Computed values

Crystal; Symmetry; Case; Functional; Remark; Result
interstitial O in amorphous In-Ga-O with an In/Ga atomic ratio of 1/5; -; charge state -1, O–Ga bond lengths 1.92, 2.00 and 2.06 Å; r2SCAN meta-GGA; a learned potential made the glass; Bader charge on that O atom -1.07 e
the gas-phase dissociation RuFCl2⁺ → RuCl2 + F⁺; -; -; ωB97M-V//ωB97X-D3(BJ); "not checked against measurements; a ground state's spin is unsure"; dissociation energy at 0 K 10.66 eV
polar orthorhombic HfO2 (space group Pca2₁); -; (001) layer strained biaxially by -3%, no domain walls, long axis as 1 and polarization direction as 3, fluorite taken as the nonpolar reference; DFT (PBEsol); not checked against measurements; clamped-film piezoelectric coefficient d33,f along the film normal -0.98 pm/V
gas-phase reaction Te(OiPr)2 → TeH(OiPr) + Me2CO; -; -; ωB97M-V//PBE0-D3(BJ); not checked against measurements; "ΔH_298K for the reaction 35.6 kJ/mol; ΔG (298 K, 1 bar) -24 kJ/mol; ΔG (500 K, 1 bar) -65 kJ/mol; ΔG (700 K, 1 bar) -106 kJ/mol"
gas-phase reaction e + OsO2Cl2 → OsO2Cl + Cl⁺ + 2e; -; -; CCSD(T)//ωB97X-D3(BJ); "not checked against measurements; some of this molecule's thresholds have a large triples correction"; 0 K thermochemical threshold energy 15.36 eV
MgAl2O4 spinel; Fd-3m; Ba on Mg's site; HSE06 hybrid DFT; a charge may not be stable; "ZPL energy for electron capture by the +1 charge state 6.40 eV; structural relaxation energy after a defect of charge +1 captures an electron 1.12 eV; average phonon energy ⟨ħω⟩ for electron trapping at a defect of charge +1 79 meV; Huang–Rhys factor (lower bound) for electron capture in the +1 charge state 14.1; classical electron capture barrier ΔEb (initial charge +1) 6.24 eV; luminescence band maximum for radiative capture of an electron by the defect with charge +1 5.28 eV"
gaseous AlCl(dmp); -; name: chloro(3-dimethylaminopropyl)aluminium; ωB97M-V//ωB97X-D3(BJ); not checked against measurements; ionization energy (adiabatic) 5.11 eV
In-terminated InP(001) capped with Al2O3; -; "Al atom (bonded to 5 O at 1.80 to 1.91 Å; 5.5 Å into the amorphous Al2O3 from the interface) in a stack"; PBEsol ΔSCF on HSE06 geometries; "atoms' shifts narrowly missed their lab check; one small model of the interface; the frozen core made Al's shifts 12% off in test molecules"; "Al 2p chemical shift from the average binding energy in the bulk-like region of the amorphous Al2O3 0.00 eV; initial-state contribution to the Al 2p core-level shift relative to the mean line inside the amorphous Al2O3 -0.05 eV; ΔBE(Al 2p) from final-state screening (vs. a-Al2O3 interior average) 0.05 eV"
hexagonal La2O3; P-3m1; interstitial H next to interstitial O, charge 0, spin 1/2, about Cs symmetry, nucleus: O with 1 H at 1.47 Å and 4 La at 2.30 to 3.02 Å, part of the defect, 2.02 Å from the atom with the most spin; r²SCAN on HSE06 geometries; this charge is never the stable one; "electric quadrupole interaction constant eQV_zz/h of O-17 -6.73 MHz; Voronoi spin population of the atom 0.415 electrons"
bare Mo(110); -; "reaction Hf(NMe2)4 → C8H23HfN4* + H* (by C-H scission; Hf(NMe2)4 = tetrakis(dimethylamido)hafnium) at a full inhibitor layer of (dimethylamino)trimethylsilane (bound by SiMe3(NMe2) → SiC5H14N* + ½ H2; 2.0 per nm²), 1.54 nm² cell, gas at 10 Pa"; transition-state theory on r²SCAN+rVV10; "not checked against measurements; an unconfirmed saddle; the inhibitors move aside, over an unknown barrier; with estimated vibrations"; "kB T² d ln k/dT for the reaction from the adsorbed state at 250 °C 0.85 eV; log10 of the frequency factor for reaction of the adsorbed molecule in s⁻¹ at 250 °C 9.1; common logarithm of the forward reaction rate coefficient (per second, from the adsorbed state) at 250 °C 0.9; log10 of the reverse rate constant in s⁻¹ at 250 °C 9.4; log10 of the reaction probability at 250 °C -13.2"
monoclinic ZrO2; -; silicon substituting for zirconium (Si_Zr), charge -1, spin 1/2, about C1 symmetry, nucleus: Zr with 7 O at 2.04 to 2.28 Å, 3.46 Å from the atom with the most spin; DD-PBE0 on HSE06 geometries; -; "quadrupolar coupling constant of ⁹¹Zr -18.3 MHz; Voronoi spin population of the atom 0.012 electrons"
single gas-phase pair of neutral In and Xe atoms; -; lowest of the calculated electronic states; scalar-relativistic r²SCAN; -; "E(HOMO) at a distance of 2.4 Å -2.72 eV; E(HOMO) at a distance of 2.6 Å -2.76 eV; E(HOMO) at a distance of 2.8 Å -2.80 eV; E(HOMO) at a distance of 3 Å -2.85 eV; E(HOMO) at a distance of 3.25 Å -2.91 eV; E(HOMO) at a distance of 3.5 Å -2.96 eV"
bare ruthenium(0001); -; "HfCl4 adsorbed on a full inhibitor layer of HCOOH (bound by HCOOH → CHO2* + ½ H2; 7.6 per nm²), surface cell area 1.57 nm²"; transition-state theory on r²SCAN+rVV10; "not checked against measurements; with estimated vibrations"; "Arrhenius desorption activation energy of the intact molecule at 250 °C 1.09 eV; log10 of the attempt frequency for molecular desorption in s⁻¹ at 250 °C 17.6; log10(k_des/s⁻¹) for molecular desorption at 150 °C 4.5; log10(k_des/s⁻¹) for molecular desorption at 250 °C 7.1; log10(k_des/s⁻¹) for molecular desorption at 350 °C 8.7"
amorphous mixed oxide of indium, gallium and zinc in the atomic proportions 2:1:2; -; O atom (bonded to 3 In and 1 Zn at 1.97 to 2.32 Å), quenched structure 2, no defects; HSE06 on r²SCAN geometries; "such values missed their lab check; a learned potential made the glass"; ¹⁷O quadrupole coupling constant (C_Q) -1.14 MHz
Σ79 (11 1 6)[11-2] symmetric tilt grain boundary in bcc W; -; -; r2SCAN meta-GGA; -; radius of the largest interstitial hole, to the nearest nucleus 2.26 Å
amorphous SiO2 with one OH group to six Si (modelled as Si36O75H6); -; reaction Si-OH + H2O → Si-OH + H2O of one molecule with one Si-OH bond, at one 1.62 Å bond picked for a low transition state, with the attacked Si bonded to 4 O, and the leaving O to 1 H and 1 Si at an angle of 114° to the bond, at the transition state; r²SCAN+rVV10; "the glass is a bond-switching model; the highest of 2 saddles"; "atoms-in-molecules (AIM) charge on the Si undergoing attack 3.25 e; Bader charge q(O) of the leaving atom -1.42 e; Bader charge of the oxygen from the molecule -1.39 e; Bader effective charge of the H atom that undergoes transfer 0.66 e"
Ni2Si; Pnma; 0.2 at.% excess Ni; PBEsol + transition-state theory with r²SCAN vibrations; "the same calculation in r2SCAN missed its lab check on diffusion in compounds; a lower path may exist"; "diffusion activation energy Q of Ni in the c direction at 300 °C (net atomic transport, not tracer) 2.32 eV; log₁₀(Dc / cm² s⁻¹) for net Ni transport at 100 °C (non-tracer) -32.5; log₁₀(Dc / cm² s⁻¹) for net Ni transport at 300 °C (non-tracer) -21.6; log₁₀(Dc / cm² s⁻¹) for net Ni transport at 400 °C (non-tracer) -18.5"
gas-phase dissociative ionization e⁻ + HfCpF3 → HfCpF2⁺ + F + 2 e⁻; -; -; PBE0-D3(BJ)//ωB97X-D3(BJ); not checked against measurements; 0 K thermochemical threshold energy 13.31 eV
amorphous In-Ga-Zn oxide (In:Ga:Zn = 10:1:1); -; "O atom (bonded to 2 Ga and 1 Zn; 3.27 Å from the defect) at an O vacancy holding one H (charge +1; as H on metal; the missing O was bonded to 2 In, 1 Ga and 1 Zn; nearest metals In at 2.1 Å, Zn at 2.2 Å, In at 2.2 Å, Ga at 2.4 Å and In at 3.6 Å)"; r2SCAN meta-GGA; "such values missed their lab check; a learned potential made the glass"; "¹⁷O quadrupole coupling constant (C_Q) 4.38 MHz; asymmetry parameter of the nuclear quadrupole interaction 0.26"
amorphous mixed oxide of indium, gallium and zinc in the atomic proportions 1:3:6; -; "O atom (neighbours Ga at 1.92 Å (which has 4 O), Zn at 1.96 Å (4 O), In at 2.09 Å (5 O); 1.95 Å from the defect) at an O vacancy (charge +1; the missing O was bonded to 1 In, 2 Ga and 1 Zn; nearest metals Ga at 1.7 Å, Zn at 1.9 Å, In at 2.5 Å, Ga at 2.7 Å and Ga at 3.0 Å)"; HSE06 on r²SCAN geometries; "not checked against measurements; a learned potential made the glass; it may ionize in a larger cell; this form is never the stable one in HSE06"; "isotropic component of the ¹⁷O hyperfine tensor -115 MHz; smallest-magnitude principal value of the ¹⁷O hyperfine tensor -107 MHz; principal value of A(¹⁷O) with the second-largest magnitude -108 MHz; ¹⁷O hyperfine principal value (largest in magnitude) -131 MHz"
GaN(0001), with OH on three in four of the top Ga atoms and H2O on the rest; -; -; HSE06 ΔSCF on r²SCAN+rVV10 geometries; "its lab check passed, but had no case like this; the slab has an unscreened polarization field; the surface is metastable, as it has a lower form; its calibration, in a metal, may not carry over"; interior Ga 2p3/2 BE (depth ≈ 6 Å, vs. E_vac, one-point calibration to experiment) 1122.35 eV
HfZrO4; P2_1; carbon substituting for zirconium (C_Zr), atomically ordered alloy; DD-RSH-CAM; a charge may not be stable; "ZPL energy for electron capture by the +1 charge state 5.06 eV; structural relaxation energy after a defect of charge +1 captures an electron 1.48 eV; average phonon energy ⟨ħω⟩ for electron trapping at a defect of charge +1 55 meV; Huang–Rhys factor (lower bound) for electron capture in the +1 charge state 26.8; classical electron capture barrier ΔEb (initial charge +1) 2.17 eV; luminescence band maximum for radiative capture of an electron by the defect with charge +1 3.58 eV"
reaction SiF2(OSiH3)2 + NH2OH → SiF2(ONH2)(OSiH3) + SiH3(OH) in aqueous solution; -; non-ionized species at 1 mol·L⁻¹ in pure water, solvent not modeled explicitly; ωB97M-V/C-PCM//B3LYP-D4; checked against only a few measurements; Gibbs free energy of reaction at 25 °C 25.2 kJ/mol
SiI3N(CH3)2/MoSi2(10-11) (hexagonal phase, Si termination); -; -; detailed balance with unit sticking on optB88-vdW//rev-vdW-DF2; the same calculation in rev-vdW-DF2 missed its lab check on binding energies; "log10 k_des (s⁻¹) at 200 °C 8.4; log10 k_des (s⁻¹) at 300 °C 10.1; log10 k_des (s⁻¹) at 400 °C 11.3"